Computed values

AlCl3 adsorbed on aminated monoclinic HfO2(001), with 3.8 bridging NH2 and 3.8 bridging OH per nm², coverage 0.95 per nm², intact | r2SCAN+rVV10 (remark: not checked against measurements; counts from the monomer, though the vapour can be largely dimers; the surface is metastable, as it has a lower form) | adsorption energy (negative if bound) -2.59 eV
H$_2$O/a-Al$_2$O$_3$, clean amorphous surface, molecular adsorption, coverage 0.90 nm⁻² | r2SCAN+rVV10 (remark: not checked against measurements; one small patch, and a learned potential made the glass; at best metastable, as a reacted form is lower in r2SCAN+rVV10) | adsorption energy (negative if bound) -1.34 eV
CF$_2$ on α-cristobalite SiO$_2$(101) with 4.9 Si-CH$_3$/nm², molecular adsorption, coverage 0.61 nm⁻² | HSE06-D3//r2SCAN+rVV10 (remark: not checked against measurements; at best metastable, as a reacted form is lower in r2SCAN+rVV10) | adsorption energy (negative if bound) -0.14 eV
HfCl4 adsorbed on fluorinated rutile GeO2(110), with 5.6 terminal F and 5.6 bridging F per nm², coverage 0.93 per nm², intact | ωB97M-V//r2SCAN+rVV10 (remark: not checked against measurements; depends on the slab's thickness) | adsorption energy (negative if bound) -0.61 eV